DFT results

Within r²SCAN, Ga4BAs4Sb (R3m) is found to have a formation energy from the elements of -0.16 eV atom⁻¹. Within MACE-MPA-0 (machine-learned potential), Ag2ZnSnS2Te2 (Fmm2) is found to have a volume of 28.0 Å3/atom. HfMo2Se8 (P-3m1) was studied in SCAN (remark: doubtful: it includes the strain energy of another functional's geometry), where its formation energy from the elements equals -0.30 eV atom⁻¹. CrMoP8 (C2) was studied in MS-PBEl (remark: doubtful: it includes the strain energy of another functional's geometry), where its formation energy from the elements equals -0.26 eV atom⁻¹. Within TM, RuPd3Ir2Si3 (Amm2) is found to have a D(E) averaged from about 0.4 eV below to about 0.4 eV above E_F of 0.667 states/eV per atom. Cu2CdSnSeTe3 (Cm) was studied in DFT-LDA, where its theoretical E_gap equals 0.00 eV. Cd2Nb2O7 (cadmium niobate) (C2/m) (keeping the Ca2Nb2O7 lattice) was studied in HSE, where its theoretical E_g^dir equals 4.864 eV. Cd2FeHgTe4 (Pmm2) was studied in HSE, where its theoretical E_gap equals 1.51 eV. CrCu3Te4 (P-43m) was studied in MACE-MPA-0 (machine-learned potential), where its shear modulus (VRH average) equals 14.05 GPa, its Young's modulus (Voigt–Reuss–Hill average) equals 35.35 GPa, its C11 equals 40.26 GPa, its C12 equals 16.37 GPa, its C44 equals 15.66 GPa and its isotropic Poisson ratio (VRH) equals 0.258. Within r²SCAN, Al2NP (R3m) (at 2 GPa) is found to have a theoretical E_gap of 0.00 eV. Within SCAN+rVV10, TlPbI3 (thallium lead triiodide) (Pnma) (remark: doubtful: it includes the strain energy of another functional's geometry) is found to have a formation energy from the elements of -0.88 eV atom⁻¹. Within r²SCAN, In3Ga2P5 (R-3m) (keeping the In3Al2P5 lattice) is found to have a D(E) averaged from about 0.2 eV below to about 0.2 eV above E_F of 0.448 states/eV per atom. Al5GaAs5Se (P1) was studied in r2SCAN+SOC, where its D(E) averaged from about 0.4 eV below to about 0.4 eV above E_F equals 0.283 states/eV per atom. Ag2YGaGeO6 (C2) was studied in r²SCAN, where its energy at which optical absorption first reaches 10 per micrometre equals 4.059 eV, its R(589 nm) equals 12.77 %, its refractive index at 589 nm equals 2.112, its extinction coefficient at 589 nm equals 0.004, its refractive index at 193 nm equals 1.858 and its extinction coefficient at 193 nm equals 0.929. Within HLE17, WTiSn2Se8 (C2/m) (biaxially strained by +1% in the (001) plane) (remark: doubtful: the average over energy may be far from the value at the Fermi level itself, and can even change the other way) is found to have a D(E) averaged from about 0.4 eV below to about 0.4 eV above E_F of 0.512 states/eV per atom. In4CuO7 (C2/m) was studied in GGA-PBEsol, where its lowest Γ-point phonon frequency excluding acoustic modes (imaginary reported as negative) equals -123.5 cm⁻¹. Within GGA-PBEsol, CuTi (Pm-3m) (on the lattice of CuZr) is found to have a D(E) averaged from about 0.2 eV below to about 0.2 eV above E_F of 0.877 states/eV per atom, a ⟨v_F⟩ of 2.761 10⁵ m/s, a DOS spin polarization near E_F of 1.54 % and a largest atomic spin magnetic moment of 0.552 μB. Within rev-vdW-DF2, As4Se2S3 (C2/c) (-2.4% uniaxial strain along [100]) is found to have a directional harmonic mean hole mass ⟨1/m_h*⟩⁻¹ of 0.306 m₀, a median energy of optical transitions of 3.010 eV, an E_strain of 3.044 meV/atom and a uniaxial normal stress (compression negative) of -1.623 GPa. Ca4PtAg (C2/c) (biaxially strained by +0.8% in the (001) plane) was studied in PET-OMat-S (machine-learned potential), where its volume equals 30.9 Å3/atom. Cd5SSeTe3 (Cm) (+4.5% biaxial strain in (001), no Poisson relaxation) was studied in PBE0, where its theoretical E_gap equals 1.65 eV. Ag9Zn2 (C2/m) was studied in GGA-PBEsol, where its theoretical E_gap equals 0.00 eV. Na3RuF7 (Cm) (keeping the Ag3RuF7 lattice) was studied in TASK, where its magnetic moment equals 0.18 μ_B/atom. PtPd3P (C2/m) (biaxially strained by +1% in the (001) plane) was studied in GGA-PBEsol, where its volume equals 15.0 Å3/atom. CSe2 (carbon diselenide) (Pa-3) (under 0.5 GPa pressure) was studied in HSE, where its theoretical E_gap equals 3.06 eV.